Computed values

Crystal  Symmetry  Case  Theory  Result
rutile-type MoO2  -  (001) surface plane, 5.4 Å thick  r²SCAN+rVV10  density of states within about 0.2 eV of the Fermi level 0.258 states/eV per atom
Ag3Cd  #194  -  DFT-PBEsol  density of states within about 0.2 eV of the Fermi level 0.226 states/eV per atom
PtNiSi2  Pmn21  (100) surface, 3.5 Å film  DFT (r2SCAN)  density of states within about 0.2 eV of the Fermi level 0.571 states/eV per atom
NiSi2  #140  -  DFT-PBE  density of states within about 0.2 eV of the Fermi level 0.302 states/eV per atom
MnNiTe2  #164  -  DFT-PBE  density of states within about 0.2 eV of the Fermi level 0.579 states/eV per atom; mean Fermi velocity 4.286 10⁵ m/s; spin polarisation near the Fermi level 9.59 %; largest spin moment on one atom 3.330 μB
CoAg  #166  (10-10) surface plane, 4.6 Å thick  DFT-PBEsol  density of states within about 0.2 eV of the Fermi level 1.411 states/eV per atom; spin polarisation near the Fermi level -80.04 %; largest spin moment on one atom 1.880 μB
ordered GaP0.5Sb0.5  #166  (11-20) surface plane, 3.7 Å thick  DFT-PBE  density of states within about 0.2 eV of the Fermi level 0.446 states/eV per atom
TiSi  #65  (100) surface plane, 9.1 Å thick  DFT (r2SCAN)  density of states within about 0.2 eV of the Fermi level 0.758 states/eV per atom